Computed values

We ran DFT-r2SCAN on CaPt2O4 (P42/mmc) and found that its absorption of a small sphere in water (400 to 700 nm) is 35 μm²/μm³ and its absorption of a small sphere in water (700 to 1350 nm) is 13 μm²/μm³.

When ZnGa₂Al₄ (R-3m) is calculated with DFT-r2SCAN, the absorption of a small sphere in water (400 to 700 nm) is 2.5 μm²/μm³ and the absorption of a small sphere in water (700 to 1350 nm) is 0.77 μm²/μm³.

We ran DFT-r2SCAN on SrMg₃Zn₂ (P6/mmm) and found that its absorption of a small sphere in water (400 to 700 nm) is 20 μm²/μm³ and its absorption of a small sphere in water (700 to 1350 nm) is 2.8 μm²/μm³.

We ran DFT-r2SCAN on RhCu₂Al₇ (P4/mnc) and found that its absorption of a small sphere in water (400 to 700 nm) is 8.5 μm²/μm³ and its absorption of a small sphere in water (700 to 1350 nm) is 3.8 μm²/μm³.

When LaPd₅Sn₂ (Immm) is calculated with DFT-r2SCAN, the absorption of a small sphere in water (400 to 700 nm) is 21 μm²/μm³ and the absorption of a small sphere in water (700 to 1350 nm) is 5.5 μm²/μm³.

When Mo₂RuB₂ (Pnnm) is calculated with DFT-r2SCAN, the absorption of a small sphere in water (400 to 700 nm) is 11 μm²/μm³ and the absorption of a small sphere in water (700 to 1350 nm) is 3.3 μm²/μm³.

We ran DFT-r2SCAN on FePdPt2 (P4/mmm) and found that its absorption of a small sphere in water (400 to 700 nm) is 12 μm²/μm³ and its absorption of a small sphere in water (700 to 1350 nm) is 3.1 μm²/μm³.

When Ba₂AuIn₇ (P4mm) is calculated with DFT-r2SCAN, the absorption of a small sphere in water (400 to 700 nm) is 14 μm²/μm³ and the absorption of a small sphere in water (700 to 1350 nm) is 5.4 μm²/μm³.

We ran DFT-r2SCAN on Y4Ag3Au2 (P-3m1) and found that its absorption of a small sphere in water (400 to 700 nm) is 30 μm²/μm³ and its absorption of a small sphere in water (700 to 1350 nm) is 5.1 μm²/μm³.

We ran DFT-r2SCAN on Fe4Ir2GaSi (P-4m2) and found that its absorption of a small sphere in water (400 to 700 nm) is 15 μm²/μm³ and its absorption of a small sphere in water (700 to 1350 nm) is 5.5 μm²/μm³.

When PdPt₄InGe (P4/mmm) is calculated with DFT-r2SCAN, the absorption of a small sphere in water (400 to 700 nm) is 14 μm²/μm³ and the absorption of a small sphere in water (700 to 1350 nm) is 3.9 μm²/μm³.

When CoNi₃Si₂ (Ibam) is calculated with DFT-r2SCAN, the absorption of a small sphere in water (400 to 700 nm) is 16 μm²/μm³ and the absorption of a small sphere in water (700 to 1350 nm) is 4.0 μm²/μm³.

When SrAg₂Zn₂ (P4/nmm) is calculated with DFT-r2SCAN, the absorption of a small sphere in water (400 to 700 nm) is 20 μm²/μm³ and the absorption of a small sphere in water (700 to 1350 nm) is 3.2 μm²/μm³.

We ran DFT-r2SCAN on Zr₆FeSi₂ (P-62m) and found that its absorption of a small sphere in water (400 to 700 nm) is 15 μm²/μm³ and its absorption of a small sphere in water (700 to 1350 nm) is 5.2 μm²/μm³.

We ran r2SCAN+rVV10 on La₃PTe₂ (P-3m1) and found that its absorption of a small sphere in water (400 to 700 nm) is 8.7 μm²/μm³ and its absorption of a small sphere in water (700 to 1350 nm) is 23 μm²/μm³.

When HfRh3 (Pm-3m) is calculated with DFT-r2SCAN, the absorption of a small sphere in water (400 to 700 nm) is 12 μm²/μm³ and the absorption of a small sphere in water (700 to 1350 nm) is 3.4 μm²/μm³.

When Sr₂PdIn₇ (P-4m2) is calculated with DFT-r2SCAN, the absorption of a small sphere in water (400 to 700 nm) is 15 μm²/μm³ and the absorption of a small sphere in water (700 to 1350 nm) is 5.3 μm²/μm³.

We ran DFT-r2SCAN on HfRuP (Pnma) and found that its absorption of a small sphere in water (400 to 700 nm) is 11 μm²/μm³ and its absorption of a small sphere in water (700 to 1350 nm) is 3.1 μm²/μm³.

When SrAgSb₂ (P4/nmm) is calculated with r2SCAN+rVV10, the absorption of a small sphere in water (400 to 700 nm) is 29 μm²/μm³ and the absorption of a small sphere in water (700 to 1350 nm) is 7.5 μm²/μm³.

We ran DFT-r2SCAN on Sc3AlO (P63/mmc) and found that its absorption of a small sphere in water (400 to 700 nm) is 19 μm²/μm³ and its absorption of a small sphere in water (700 to 1350 nm) is 6.4 μm²/μm³.

When Li₅Au₆Sn (Immm) is calculated with DFT-r2SCAN, the absorption of a small sphere in water (400 to 700 nm) is 14 μm²/μm³ and the absorption of a small sphere in water (700 to 1350 nm) is 2.9 μm²/μm³.

When Ca₂Au₃ZnAl₄ (P-4m2) is calculated with DFT-r2SCAN, the absorption of a small sphere in water (400 to 700 nm) is 25 μm²/μm³ and the absorption of a small sphere in water (700 to 1350 nm) is 4.6 μm²/μm³.

When PaCo2Ni (P4/mmm) is calculated with DFT-r2SCAN, the absorption of a small sphere in water (400 to 700 nm) is 5.8 μm²/μm³ and the absorption of a small sphere in water (700 to 1350 nm) is 3.3 μm²/μm³.

When Cr3Si4 (I4/mmm) is calculated with DFT-r2SCAN, the absorption of a small sphere in water (400 to 700 nm) is 8.1 μm²/μm³ and the absorption of a small sphere in water (700 to 1350 nm) is 4.3 μm²/μm³.

When AuGeP₂ (I-42d) is calculated with DFT-r2SCAN, the absorption of a small sphere in water (400 to 700 nm) is 14 μm²/μm³ and the absorption of a small sphere in water (700 to 1350 nm) is 11 μm²/μm³.

We ran DFT-r2SCAN on CeCuAsH (P-3m1) and found that its absorption of a small sphere in water (400 to 700 nm) is 12 μm²/μm³ and its absorption of a small sphere in water (700 to 1350 nm) is 2.6 μm²/μm³.

When Sc3PtAl3Si2 (P-62m) is calculated with DFT-r2SCAN, the absorption of a small sphere in water (400 to 700 nm) is 12 μm²/μm³ and the absorption of a small sphere in water (700 to 1350 nm) is 4.5 μm²/μm³.

We ran DFT-r2SCAN on Hf₅NbC₅ (C2/m) and found that its absorption of a small sphere in water (400 to 700 nm) is 15 μm²/μm³ and its absorption of a small sphere in water (700 to 1350 nm) is 6.5 μm²/μm³.

We ran r2SCAN+rVV10 on La₄Zn₃Sb₈ (I-42m) and found that its absorption of a small sphere in water (400 to 700 nm) is 10 μm²/μm³ and its absorption of a small sphere in water (700 to 1350 nm) is 6.9 μm²/μm³.

We ran DFT-r2SCAN on TiRhPt₄ (C2/m) and found that its absorption of a small sphere in water (400 to 700 nm) is 8.7 μm²/μm³ and its absorption of a small sphere in water (700 to 1350 nm) is 3.2 μm²/μm³.

We ran DFT-r2SCAN on Pd₃Sn₂ (Ibam) and found that its absorption of a small sphere in water (400 to 700 nm) is 18 μm²/μm³ and its absorption of a small sphere in water (700 to 1350 nm) is 4.2 μm²/μm³.

When LaRhCu (Imma) is calculated with DFT-r2SCAN, the absorption of a small sphere in water (400 to 700 nm) is 12 μm²/μm³ and the absorption of a small sphere in water (700 to 1350 nm) is 4.4 μm²/μm³.